{"formula": "AlBrCl2 adsorbed on Al-terminated Al3Ta(110)", "xc": "RPBE//rev-vdW-DF2", "remark": "the same calculation in rev-vdW-DF2 missed its lab check", "surface binding energy of the adsorbate, E_b (negative if bound) [eV]": -1.47, "formation energy referenced to solid Al and gas-phase HBr, HCl and H2 [eV]": -4.36}
{"formula": "a-InGaZnO4 (cooling rate 3 K/ps)", "case": "O atom (neighbours Ga at 1.93 Å (which has 5 O), Zn at 2.00 Å (4 O), Ga at 2.00 Å (5 O), In at 2.32 Å (6 O); 2.28 Å from the defect) at an O vacancy holding one H (charge -1; as H on metal; the missing O was bonded to 1 In, 1 Ga and 2 Zn; nearest metals Zn at 1.6 Å, Zn at 1.9 Å, Ga at 2.2 Å, In at 2.6 Å and Ga at 3.0 Å)", "xc": "r²SCAN ΔSCF", "remark": "not checked against measurements; a learned potential made the glass; metals trap two of the electrons, and in HSE06 such forms are almost never as stable as charge +1; without the cell's charged background, about 0.2 eV higher per unit of positive charge", "O 1s XPS binding energy shift vs. the mean over O atoms in the defect-free film [eV]": 0.23}
{"formula": "the gas-phase dissociation Ti(GeH3)Cl3 → Ti(GeH3)Cl2 + Cl", "xc": "B2GP-PLYP-D3(BJ)//ωB97X-D3(BJ)", "remark": "not checked against measurements", "bond dissociation energy at 0 K [eV]": 4.41}
{"formula": "amorphous HfO2 with 6.7 OH per nm²", "case": "reaction O-H* + Hf(NMe2)4 → O-Hf(NMe2)3* + HNMe2 (Hf(NMe2)4 = tetrakis(dimethylamido)hafnium) at a full inhibitor layer of butylamine (bound by BuNH2 + OH* → C4H10N* + H2O; 4.2 per nm²), less one molecule per cell,, 1.19 nm² cell", "xc": "ωB97M-V//r²SCAN+rVV10", "remark": "not checked against measurements; from a constrained structure, not a true saddle; one patch of a glass that a learned potential made; the top may be a constrained point on the way into the layer", "TS energy relative to separated reactants [eV]": -0.52, "inhibitor-induced shift in transition-state energy (inhibited minus uninhibited surface, each at its best site) [eV]": 1.61}
{"formula": "adsorbed CH2CH(CH)O on Pt(111)", "xc": "RPBE//rev-vdW-DF2", "remark": "the same calculation in rev-vdW-DF2 missed its lab check; some starts fell apart, so it may be short-lived", "formation energy referenced to gas-phase CH4, H2O and H2 [eV]": 5.58}
{"formula": "In–As hydrolysis (cluster: InCl2(H2O)-AsH2, model for: InAs, reagent and solvent: water)", "case": "+3 explicit H2O, pure H2O, hydrolysis", "xc": "PBE0-D3(BJ)/SMD//B3LYP-D4", "remark": "this method missed its lab check; the change with temperature is unreliable; the metal has fewer neighbors than in many solids, so may react far more easily than its film; the metal may hold too few waters; ωB97M-V's barriers on metals are below measured ones", "log10 of the reaction rate per bond in 1/s from the Eyring equation for pure water at 80 °C": 0.3, "log10 of the reaction rate per bond in 1/s from the Eyring equation for pure water at 160 °C": 0.9}
{"formula": "amorphous form of HfOF2", "case": "reaction HfBr* + F* + SiBr4(g) → HfBr2* + SiFBr3(g) at a top Hf atom (originally bonded to 6 F), cell area 1.39 nm²", "xc": "rev-vdW-DF2//r²SCAN+rVV10", "remark": "not checked against measurements; one site of one small amorphous model", "reaction energy for uptake of the ligand [eV]": -0.24}
{"formula": "gas-phase reaction SiH3(NC4H8) → SiH2 + pyrrolidine", "case": "NC4H8: pyrrolidino", "xc": "ωB97M-V//PBE0-D3(BJ)", "remark": "not checked against measurements", "Δ‡H at 298 K (one step) [kJ/mol]": 276.1, "Δ‡G (one step, 298 K, 1 bar) [kJ/mol]": 276, "Δ‡G (one step, 500 K, 1 bar) [kJ/mol]": 275, "Δ‡G (one step, 700 K, 1 bar) [kJ/mol]": 274}
{"formula": "ZrO2", "sg": "P42/nmc", "case": "interstitial Fe", "xc": "HSE06", "remark": "a lower state may be missing; less sure for a partly filled d or f shell; the host's gap may be too narrow; this method missed its lab check", "transition level (5+/3+) above E_v [eV]": 1.84, "transition level (5+/3+) below E_c [eV]": 3.90, "triple donor level (3+/2+) above E_v [eV]": 2.42, "triple donor level (3+/2+) below E_c [eV]": 3.32, "double donor level (2+/+) above E_v [eV]": 3.40, "double donor level (2+/+) below E_c [eV]": 2.34}
{"formula": "Ta(HBr)NBr2(ads) → TaNBr2(ads) + HBr(ads) on ε-TaN(10-11) (N termination)", "xc": "harmonic transition-state theory on r²SCAN+rVV10//rev-vdW-DF2", "remark": "the same calculation in rev-vdW-DF2 missed its lab check on barriers; no saddle, as the path falls straight to the products", "decadic logarithm of the forward rate coefficient in s⁻¹ at 200 °C": 11.8, "decadic logarithm of the forward rate coefficient in s⁻¹ at 300 °C": 11.9, "decadic logarithm of the forward rate coefficient in s⁻¹ at 400 °C": 11.9, "log10 of the reverse rate coefficient in s⁻¹ per surface site at 300 °C, for unit coverages of the reacting species": 5.0}
{"formula": "H/Si(100)-(2×1) (1 ML, one H per dimer atom)", "case": "surface Si atom (bonded to 3 Si, and to O of the adsorbate; 2.6 Å below the adsorbate-free surface's top heavy atom; one of 3 alike) beside reacted RuO4 (split into O2Ru (on Si) and 2 × O (on Si)), adsorption density 0.85 nm⁻²", "xc": "r²SCAN on r²SCAN+rVV10 geometries", "remark": "other products may be lower", "atoms-in-molecules (AIM) charge on Si in the ground state [e]": 0.68, "Bader charge on core-ionised Si, counting the hole's positive charge [e]": -0.45, "highest minus lowest initial-state Si 2p3/2 core-level shift (CLS) among like atoms [eV]": 0.06}
{"formula": "wurtzite-structure AlN containing 25 at.% magnesium and 12.5 at.% tantalum relative to total cations", "case": "(0001) film, biaxial strain ε = +3%, one Al30Mg12Ta6N48 quasirandom cell, no domain walls", "xc": "PBEsol", "remark": "not checked against measurements", "second-order elastic constant C11 [GPa]": 260, "second-order elastic constant C12 [GPa]": 108, "second-order elastic constant C13 [GPa]": 116, "second-order elastic constant C33 [GPa]": 101, "second-order elastic constant C44 [GPa]": 105}
{"formula": "product complex of the gas-phase reaction Zr(N(CH3)2)4 + cyclo[NHSiH2NHSiH2] → Zr(cyclo[NSiH2NHSiH2])(N(CH3)2)3 + HN(CH3)2", "case": "singlet; second reactant: a molecular model of a silazane ring of two Si; surface modeled: silicon nitride", "xc": "ωB97X-D3(BJ)", "zirconium–silicon interatomic distance for the additional bond joining the reactants [angstrom]": 2.97, "Mayer bond order of the additional Zr–Si bond between the two reactants": 0.16, "nitrogen–silicon interatomic distance for the additional bond joining the reactants [angstrom]": 2.10, "Mayer bond order of the additional N–Si bond between the two reactants": 0.47, "sum of Hirshfeld charges on the atoms of the first reactant [e]": 0.41}
{"formula": "boron atom replacing tellurium in a free-standing 2H-MoTe2 monolayer", "xc": "dielectric-dependent range-separated hybrid r²SCAN", "maximum stable charge state [e]": 1, "lower limit of the stable charge-state range [e]": -1}
{"formula": "SiMe3Cl adsorbed on bare β-Mo2N(001)", "case": "coverage 0.69 per nm², intact", "xc": "vdW-DF2", "remark": "the same calculation in r2SCAN+rVV10 missed its lab check; the surface is metastable, as it has a lower form; at best metastable, as a reacted form is lower in r2SCAN+rVV10", "adsorption energy, negative when adsorption is favourable [eV]": -0.62}
{"formula": "SiCl2CH3 adsorbed on Ru(0001)", "xc": "r²SCAN+rVV10//rev-vdW-DF2", "remark": "the same calculation in rev-vdW-DF2 missed its lab check", "E_f (vs. CH4(g), SiH4(g), HCl(g), H2(g)) [eV]": -3.83}
{"formula": "GaN", "sg": "P6_3mc", "case": "Ti substituting for Ga at the I2 intrinsic stacking fault on (0001), q = +1", "xc": "r²SCAN", "Bader charge on Ti at the site closest to the fault plane [e]": 2.04, "distance between titanium and its closest atom, for Ti on the site nearest the fault plane [angstrom]": 1.926, "net atomic charge of Ti from Bader analysis, far from the fault [e]": 2.05, "distance between Ti and its closest neighboring atom, far from the fault [angstrom]": 1.929}
{"formula": "dissociative electron capture by gaseous MoH2Cl to give MoHCl + H⁻", "xc": "B2GP-PLYP-D3(BJ)//ωB97X-D3(BJ)", "remark": "not checked against measurements", "thermochemical threshold at 0 K [eV]": 1.89}
{"formula": "cluster of 6 Rh atoms on a WS2 monolayer", "case": "unreacted on the surface", "xc": "r²SCAN+rVV10", "remark": "this method missed its lab check; the flat form isn't level", "energy of the heaped or upright form less the flat-lying form [eV]": -0.71}
{"formula": "HF-induced B–O bond rupture in aqueous solution for the borosilicate glass model B(OH)2-OSi(OH)3", "case": "3 additional explicit waters, etchant concentration 1 mol/L, associative mechanism, alternative to the lowest-energy path located", "xc": "ωB97M-V/SMD//B3LYP-D4", "remark": "this method missed its lab check", "ΔG‡ at 25 °C (maximum rise in G from the reactants or any prior minimum) [kJ/mol]": 50.6}
{"formula": "atomic F adsorbed on a free monolayer of MoS2", "case": "0.72/nm² coverage", "xc": "r²SCAN+rVV10", "distortion energy of the surface on adsorption [eV]": 0.02, "adsorbate-surface interaction energy E_int at the adsorbed geometry [eV]": -1.41, "adsorption energy contribution from nonlocal vdW correlation [eV]": -0.07, "zero-point energy change upon adsorption (ΔZPE) [eV]": 0.03, "top harmonic vibrational wavenumber of the adsorbate [cm⁻¹]": 403}
{"formula": "reaction Ru(chd)(CO)2* → Ru(chd)(CO)* + CO* on Al-terminated RuAl(100)", "case": "chd: 1,3-cyclohexadiene", "xc": "harmonic transition-state theory on RPBE//rev-vdW-DF2", "decadic logarithm of the forward rate coefficient in s⁻¹ at 200 °C": -3.6, "decadic logarithm of the forward rate coefficient in s⁻¹ at 300 °C": -0.8, "decadic logarithm of the forward rate coefficient in s⁻¹ at 400 °C": 1.2, "log10 of the reverse rate coefficient in s⁻¹ per surface site at 300 °C, for unit coverages of the reacting species": 1.8}
{"formula": "α-cristobalite SiO2(101) slab with single (Q3) silanols at a coverage of 4.9 nm⁻²", "case": "Al atom (in CH4AlO; bonded to O and C, and to 2 O of the surface) of the adsorbed product of the step O-AlMe2* + H2O → O-AlMe(OH)* + CH4 (earlier: AlMe3 monomer binds at O-H and loses Me as CH4), adsorption density 0.61 nm⁻²", "xc": "r²SCAN on r²SCAN+rVV10 geometries", "remark": "the product may have lower forms", "atoms-in-molecules (AIM) charge on Al in the ground state [e]": 2.42, "Bader charge on core-ionised Al, counting the hole's positive charge [e]": 2.76, "number of electrons gained by the adsorbate on core-hole formation from Bader analysis, which overestimates the charge transfer": 0.24}
{"formula": "Ge–O bond cleavage in Ge(OH)3-OSiH3 (a cluster model of SiGe oxide) by NH3 in aqueous solution", "case": "3 additional explicit waters, etchant concentration 1 mol/L, associative mechanism, alternative to the lowest-energy path located", "xc": "PBE0-D3(BJ)/SMD//B3LYP-D4", "remark": "this method missed its lab check", "ΔG‡ at 25 °C (maximum rise in G from the reactants or any prior minimum) [kJ/mol]": 74.0}